DFT results

Boltzmann equation in r2SCAN+rVV10, with Hg's mass set to 112.4 run on Hg₂Ge₂AsP₃ (C2, no. 5), temperature: 300, mass of: Hg, mass: 112.4 finished: relative coherence contribution to the lattice thermal conductivity at 300 K (BTE, r2SCAN, one element's mass changed) = 2.46 %, 4-phonon to total scattering rate ratio τ_4ph⁻¹/τ_tot⁻¹ for heat-carrying modes with one element's mass rescaled (phonon BTE, r2SCAN, 300 K) = 22.1 %, mean free path above which phonons carry half of the heat at 300 K (Boltzmann transport equation, r²SCAN, altered mass for one element) = 64.2 nm, κ_ph,a (300 K, r2SCAN BTE, modified mass for one atomic species) = 2.81 W m⁻¹ K⁻¹, b-axis lattice thermal conductivity at 300 K (BTE, r2SCAN) with the atomic mass of one element changed = 2.71 W m⁻¹ K⁻¹, κ_L along c at 300 K (r2SCAN BTE, mass of one atomic species changed) = 3.02 W m⁻¹ K⁻¹
Boltzmann equation in r2SCAN, with Pb's mass set to 118.7 run on ScNbNi₂Pb₂ (R3m, no. 160), temperature: 300, mass of: Pb, mass: 118.7 finished: relative coherence contribution to the lattice thermal conductivity at 300 K (BTE, r2SCAN, one element's mass changed) = 1.25 %, 4-phonon to total scattering rate ratio τ_4ph⁻¹/τ_tot⁻¹ for heat-carrying modes with one element's mass rescaled (phonon BTE, r2SCAN, 300 K) = 3.3 %, mean free path above which phonons carry half of the heat at 300 K (Boltzmann transport equation, r²SCAN, altered mass for one element) = 56.6 nm, κ_ph,a (300 K, r2SCAN BTE, modified mass for one atomic species) = 9.41 W m⁻¹ K⁻¹, b-axis lattice thermal conductivity at 300 K (BTE, r2SCAN) with the atomic mass of one element changed = 9.41 W m⁻¹ K⁻¹, κ_L along c at 300 K (r2SCAN BTE, mass of one atomic species changed) = 8.48 W m⁻¹ K⁻¹
Boltzmann equation in r2SCAN, with In's mass set to 69.7 run on InAsO4 (P21/c), temperature: 300, mass of: In, mass: 69.7 finished: relative coherence contribution to the lattice thermal conductivity at 300 K (BTE, r2SCAN, one element's mass changed) = 4.60 %, 4-phonon to total scattering rate ratio τ_4ph⁻¹/τ_tot⁻¹ for heat-carrying modes with one element's mass rescaled (phonon BTE, r2SCAN, 300 K) = 4.5 %, mean free path above which phonons carry half of the heat at 300 K (Boltzmann transport equation, r²SCAN, altered mass for one element) = 23.3 nm, κ_ph,a (300 K, r2SCAN BTE, modified mass for one atomic species) = 10.13 W m⁻¹ K⁻¹, b-axis lattice thermal conductivity at 300 K (BTE, r2SCAN) with the atomic mass of one element changed = 10.08 W m⁻¹ K⁻¹, κ_L along c at 300 K (r2SCAN BTE, mass of one atomic species changed) = 10.59 W m⁻¹ K⁻¹
Boltzmann equation in r2SCAN, with Ca's mass set to 87.6 run on CaAs2O6 (P-31m), temperature: 300, mass of: Ca, mass: 87.6 finished: relative coherence contribution to the lattice thermal conductivity at 300 K (BTE, r2SCAN, one element's mass changed) = 2.04 %, 4-phonon to total scattering rate ratio τ_4ph⁻¹/τ_tot⁻¹ for heat-carrying modes with one element's mass rescaled (phonon BTE, r2SCAN, 300 K) = 4.6 %, mean free path above which phonons carry half of the heat at 300 K (Boltzmann transport equation, r²SCAN, altered mass for one element) = 35.2 nm, κ_ph,a (300 K, r2SCAN BTE, modified mass for one atomic species) = 18.22 W m⁻¹ K⁻¹, b-axis lattice thermal conductivity at 300 K (BTE, r2SCAN) with the atomic mass of one element changed = 18.22 W m⁻¹ K⁻¹, κ_L along c at 300 K (r2SCAN BTE, mass of one atomic species changed) = 8.03 W m⁻¹ K⁻¹
Boltzmann equation in r2SCAN, with Be's mass set to 65.4 run on Cu₂BeSiTe₄ (I4̄2m, no. 121), temperature: 300, mass of: Be, mass: 65.4 finished: relative coherence contribution to the lattice thermal conductivity at 300 K (BTE, r2SCAN, one element's mass changed) = 0.85 %, 4-phonon to total scattering rate ratio τ_4ph⁻¹/τ_tot⁻¹ for heat-carrying modes with one element's mass rescaled (phonon BTE, r2SCAN, 300 K) = 13.3 %, mean free path above which phonons carry half of the heat at 300 K (Boltzmann transport equation, r²SCAN, altered mass for one element) = 115.9 nm, κ_ph,a (300 K, r2SCAN BTE, modified mass for one atomic species) = 12.04 W m⁻¹ K⁻¹, b-axis lattice thermal conductivity at 300 K (BTE, r2SCAN) with the atomic mass of one element changed = 12.04 W m⁻¹ K⁻¹, κ_L along c at 300 K (r2SCAN BTE, mass of one atomic species changed) = 9.01 W m⁻¹ K⁻¹
Boltzmann equation in r2SCAN, with S's mass set to 79.3 run on ZnGaAsS (R3m, no. 160), temperature: 300, mass of: S, mass: 79.3 finished: relative coherence contribution to the lattice thermal conductivity at 300 K (BTE, r2SCAN, one element's mass changed) = 0.49 %, 4-phonon to total scattering rate ratio τ_4ph⁻¹/τ_tot⁻¹ for heat-carrying modes with one element's mass rescaled (phonon BTE, r2SCAN, 300 K) = 9.4 %, mean free path above which phonons carry half of the heat at 300 K (Boltzmann transport equation, r²SCAN, altered mass for one element) = 105.0 nm, κ_ph,a (300 K, r2SCAN BTE, modified mass for one atomic species) = 16.76 W m⁻¹ K⁻¹, b-axis lattice thermal conductivity at 300 K (BTE, r2SCAN) with the atomic mass of one element changed = 16.76 W m⁻¹ K⁻¹, κ_L along c at 300 K (r2SCAN BTE, mass of one atomic species changed) = 16.09 W m⁻¹ K⁻¹
Boltzmann equation in r2SCAN, with Na's mass set to 1 run on NaSb (P21/c), temperature: 300, mass of: Na, mass: 1.0 finished: relative coherence contribution to the lattice thermal conductivity at 300 K (BTE, r2SCAN, one element's mass changed) = 8.78 %, 4-phonon to total scattering rate ratio τ_4ph⁻¹/τ_tot⁻¹ for heat-carrying modes with one element's mass rescaled (phonon BTE, r2SCAN, 300 K) = 8.0 %, mean free path above which phonons carry half of the heat at 300 K (Boltzmann transport equation, r²SCAN, altered mass for one element) = 35.6 nm, κ_ph,a (300 K, r2SCAN BTE, modified mass for one atomic species) = 1.08 W m⁻¹ K⁻¹, b-axis lattice thermal conductivity at 300 K (BTE, r2SCAN) with the atomic mass of one element changed = 2.35 W m⁻¹ K⁻¹, κ_L along c at 300 K (r2SCAN BTE, mass of one atomic species changed) = 1.12 W m⁻¹ K⁻¹
Boltzmann equation in r2SCAN+rVV10, with Se's mass set to 32.1 run on MgCd₂Se₃ (Imm2, no. 44), temperature: 300, mass of: Se, mass: 32.1 finished: relative coherence contribution to the lattice thermal conductivity at 300 K (BTE, r2SCAN, one element's mass changed) = 1.13 %, 4-phonon to total scattering rate ratio τ_4ph⁻¹/τ_tot⁻¹ for heat-carrying modes with one element's mass rescaled (phonon BTE, r2SCAN, 300 K) = 25.6 %, mean free path above which phonons carry half of the heat at 300 K (Boltzmann transport equation, r²SCAN, altered mass for one element) = 143.9 nm, κ_ph,a (300 K, r2SCAN BTE, modified mass for one atomic species) = 7.64 W m⁻¹ K⁻¹, b-axis lattice thermal conductivity at 300 K (BTE, r2SCAN) with the atomic mass of one element changed = 5.13 W m⁻¹ K⁻¹, κ_L along c at 300 K (r2SCAN BTE, mass of one atomic species changed) = 6.35 W m⁻¹ K⁻¹
Boltzmann equation in r2SCAN+rVV10, with N's mass set to 100 run on CdIn₂GeN₄ (I4̄2m, no. 121), temperature: 300, mass of: N, mass: 100.0 finished: relative coherence contribution to the lattice thermal conductivity at 300 K (BTE, r2SCAN, one element's mass changed) = 0.54 %, 4-phonon to total scattering rate ratio τ_4ph⁻¹/τ_tot⁻¹ for heat-carrying modes with one element's mass rescaled (phonon BTE, r2SCAN, 300 K) = 5.6 %, mean free path above which phonons carry half of the heat at 300 K (Boltzmann transport equation, r²SCAN, altered mass for one element) = 125.7 nm, κ_ph,a (300 K, r2SCAN BTE, modified mass for one atomic species) = 22.22 W m⁻¹ K⁻¹, b-axis lattice thermal conductivity at 300 K (BTE, r2SCAN) with the atomic mass of one element changed = 22.22 W m⁻¹ K⁻¹, κ_L along c at 300 K (r2SCAN BTE, mass of one atomic species changed) = 21.74 W m⁻¹ K⁻¹
Boltzmann equation in r2SCAN, with S's mass set to 79 run on rock-salt MgS (Fm-3m), temperature: 300, mass of: S, mass: 79.0 finished: relative coherence contribution to the lattice thermal conductivity at 300 K (BTE, r2SCAN, one element's mass changed) = 0.68 %, 4-phonon to total scattering rate ratio τ_4ph⁻¹/τ_tot⁻¹ for heat-carrying modes with one element's mass rescaled (phonon BTE, r2SCAN, 300 K) = 18.1 %, mean free path above which phonons carry half of the heat at 300 K (Boltzmann transport equation, r²SCAN, altered mass for one element) = 71.5 nm, κ_ph,a (300 K, r2SCAN BTE, modified mass for one atomic species) = 15.97 W m⁻¹ K⁻¹, b-axis lattice thermal conductivity at 300 K (BTE, r2SCAN) with the atomic mass of one element changed = 15.97 W m⁻¹ K⁻¹, κ_L along c at 300 K (r2SCAN BTE, mass of one atomic species changed) = 15.97 W m⁻¹ K⁻¹
Boltzmann equation in r2SCAN, with Hf's mass set to 45 run on beta-hafnium molybdate (C2/c, no. 15), temperature: 300, mass of: Hf, mass: 45.0 finished: relative coherence contribution to the lattice thermal conductivity at 300 K (BTE, r2SCAN, one element's mass changed) = 19.61 %, 4-phonon to total scattering rate ratio τ_4ph⁻¹/τ_tot⁻¹ for heat-carrying modes with one element's mass rescaled (phonon BTE, r2SCAN, 300 K) = 19.2 %, mean free path above which phonons carry half of the heat at 300 K (Boltzmann transport equation, r²SCAN, altered mass for one element) = 9.5 nm, κ_ph,a (300 K, r2SCAN BTE, modified mass for one atomic species) = 2.70 W m⁻¹ K⁻¹, b-axis lattice thermal conductivity at 300 K (BTE, r2SCAN) with the atomic mass of one element changed = 2.04 W m⁻¹ K⁻¹, κ_L along c at 300 K (r2SCAN BTE, mass of one atomic species changed) = 2.75 W m⁻¹ K⁻¹
Boltzmann equation in r2SCAN+rVV10, with Bi's mass set to 70 run on Ga₂BiP (I4̄2d, no. 122), temperature: 300, mass of: Bi, mass: 70.0 finished: relative coherence contribution to the lattice thermal conductivity at 300 K (BTE, r2SCAN, one element's mass changed) = 1.00 %, 4-phonon to total scattering rate ratio τ_4ph⁻¹/τ_tot⁻¹ for heat-carrying modes with one element's mass rescaled (phonon BTE, r2SCAN, 300 K) = 12.0 %, mean free path above which phonons carry half of the heat at 300 K (Boltzmann transport equation, r²SCAN, altered mass for one element) = 402.8 nm, κ_ph,a (300 K, r2SCAN BTE, modified mass for one atomic species) = 20.22 W m⁻¹ K⁻¹, b-axis lattice thermal conductivity at 300 K (BTE, r2SCAN) with the atomic mass of one element changed = 20.22 W m⁻¹ K⁻¹, κ_L along c at 300 K (r2SCAN BTE, mass of one atomic species changed) = 18.95 W m⁻¹ K⁻¹